Computed values

When a Ga atom (bonded to 4 O; 3.82 Å from the defect) at an O vacancy (charge +2; the missing O was bonded to 1 Ga and 2 Zn; nearest metals Zn at 2.3 Å, Ga at 2.3 Å, Ga at 3.0 Å, Zn at 3.2 Å and Ga at 3.8 Å) in InGaZnO4 in a low-density amorphous state at 5.53 g/cm³ is calculated with LAK on r²SCAN geometries (remark: such values missed their lab check; a learned potential made the glass; includes a lasting rearrangement of the glass), the quadrupole interaction constant C_Q of the ⁷¹Ga nucleus is -20.5 MHz.